When a surface O atom (bonded to H and 2 Hf; accepting an H bond from O, donating an H bond to O; 0.2 Å below the adsorbate-free surface's top heavy atom) beside reacted HCOOH (split into CHO2 (on Hf) and H (on O)) on OH-terminated m-HfO₂(001) (7.6 bridging OH nm⁻²) (adsorption density 0.95 nm⁻²) is calculated with PBEsol ΔSCF on r2SCAN+rVV10 geometries (remark: its lab check passed, but had no case like this; other products may be lower), the core-level O 1s binding energy (from the vacuum level of the adsorbate-free surface, calibrated to one measured line) is 536.53 eV and the core-level O 1s binding-energy shift (relative to the substrate's own line) is 1.13 eV.